Computed values

## Sr4Ni3Sb (Pmm2, orthorhombic)
r2SCAN+rVV10 results
E_form: -0.23 eV per atom

## TiRu7 (Fm-3m, cubic)
WC results
calculated band gap: 0.00 eV

## Fe3PtNi12 (P4/mmm, tetragonal)
PET-OMat-S (machine-learned potential) results
volume: 11.3 Å3/atom

## Fe5Zn2Si (Cmmm)
HSE06 results
remark: not the ground state
calculated band gap: 0.00 eV